First-principles data

Compound & Space group & System & Method & Remark & Result \\
\hline
amorphous HfO$_{2}$ surface bearing 6.7 OH groups per nm² & - & reaction O-H* + HfCp2Cl2 → O-Hf(C5H5)2Cl* + HCl (HfCp2Cl2 = dichlorobis(cyclopentadienyl)hafnium), 1.19 nm² surface unit cell, gas-phase pressure of 10 Pa & transition-state theory on ωB97M-V//r²SCAN+rVV10 & r2SCAN+rVV10 missed its lab check on sticking probabilities; one patch of a glass that a learned potential made & Arrhenius activation energy of the reaction from the adsorbed state at 250 °C 0.81 eV; log10 of the forward rate constant from the adsorbed state (s⁻¹) at 250 °C 5.6; log10(k$_{rev}$/s⁻¹) at 250 °C 11.8; decadic logarithm of the reaction probability per incident molecule at 250 °C 0.0 \\
dissociation step *CHCHC → *CHC + *CH on the (211) facet of Ir & - & - & rev-vdW-DF2 & - & C–C distance at the transition state (breaking bond) 2.07 angstrom; imaginary frequency of the transition state (magnitude, rigid slab) 355 cm-1; q$_{Bader}$(ads) at the TS -0.66 e; zero-point energy correction to the forward activation energy -0.09 eV \\
tungstenite (S$_{2}$W) & P6$_{3}$/mmc, No. 194 & gold incorporated on the tungsten sublattice, best-case growth conditions for incorporation, μ_Au = -0.18 eV and μ_W = -2.74 eV with the elemental standard states as zero & r²SCAN+rVV10 with HSE06 band edges & a lower state may be missing; not checked against measurements & ΔE$_{f}$(q = -2) with the Fermi energy at the VBM 6.49 eV \\
amorphous SiO$_{2}$ surface bearing 4.1 OH groups per nm² & - & HfCl4 adsorbed on a full inhibitor layer of (3-aminopropyl)triethoxysilane (bound by APTES + H* → SiC7H18NO2* + C2H6O; 1.4 per nm²), less one molecule per cell,, 1.45 nm² surface unit cell, gas-phase pressure of 10 Pa & transition-state theory on ωB97M-V//r²SCAN+rVV10 & not checked against measurements; one patch of a glass that a learned potential made; the slab has a lower form; with estimated vibrations & log₁₀ of the equilibrium fractional surface coverage of the undissociated molecule at 250 °C, reactions excluded 0.0 \\
the Al-terminated θ-CuAl2(110) / 4 atomic planes of hcp Ru(0001) / Al-terminated θ-CuAl2(110) junction & - & listed from the bottom up, matched at 1:3:1 surface cells, strained by up to 3.1%, close-packed rows parallel & LAK + Landauer transport & the same calculation in r2SCAN missed its lab check on sharp joins of pure metals; an idealized interface & AR 2.31 fΩ m²; mean electron reflection probability 67.1 %; Landauer G/A 0.2909 ×10¹⁵ S/m² \\
clean Ge(001)-2×1 & - & reaction SiCl2(g) → SiCl2* (addition to dangling bonds; the Si atom bridges the two sites) at neighbouring atoms of two dimers in one row (bare Ge and bare Ge), 2.56 nm² cell & r²SCAN+rVV10 & this method missed its lab check on barriers; no saddle was found & E$_{a}$ (relative to the path's starting point) 0.00 eV \\
transition state of the gas-phase ligand exchange SiH2Cl2 + SiH2Cl2 → SiHCl3 + SiH3Cl & - & singlet reaction channel & ωB97X-D3(BJ) & - & absolute frequency of the imaginary mode 153 cm-1; Si–Si distance (additional bond between the reactants) 2.87 angstrom; Mayer bond order for the extra Si-Si bond linking the two reactants 0.20; q$_{Hirshfeld}$ (first reactant fragment) 0.05 e \\
monoclinic Al$_{7}$InN$_{8}$ & Cm, No. 8 & chlorine at an interstitial site, ordered phase of the alloy & DD-RSH-CAM & a lower state may be missing; not converged with the cell's size; a charge may not be stable; this method missed its lab check on levels & FWHM at room temperature of the luminescence from hole capture by a centre of charge -1 0.66 eV \\
hcp Co & P63/mmc & interstitial C, in the lowest form on its migration path & RPBE & this method missed its lab check & lowest principal value of the force dipole tensor (positive when it dilates the crystal) 8.1 eV; median of the three elastic dipole tensor eigenvalues (positive when the crystal tends to expand) 8.8 eV; highest principal component of the elastic dipole tensor, P$_{max}$ (positive for expansion of the host) 8.8 eV \\
cubic GaP & F$\bar{4}$3m, No. 216 & substitutional Zn on the Ga site at the Ga-core 90° Shockley partial, Burgers vector 1/6⟨112⟩, line along ⟨110⟩, glide plane (111), core structure: glide set, with the double-period reconstruction, one defect per 15.4 Å of line & r2SCAN & - & nearest-neighbour distance of Zn in the bulk, charge state -1 2.35 angstrom; net charge on the zinc atom from Löwdin population analysis, for the bulk defect with total charge -1 1.29 e \\
the reaction Ru(PF3)4* → Ru(PF3)3* + PF3* on Ru(0001) & - & - & rev-vdW-DF2 & this method puts whole depositions too far uphill & ΔE$_{rxn}$ (species adsorbed separately) -1.27 eV \\
gas-phase reaction WOF4(NH3) → WOF4 + NH3 & - & - & a collision-limit estimate on ωB97M(2)//PBE0-D3(BJ) & not checked against measurements & upper bound on log10(k∞/s⁻¹) at 200 °C 5.7; upper bound on log10(k∞/s⁻¹) at 300 °C 7.7; upper bound on log10(k∞/s⁻¹) at 400 °C 9.1 \\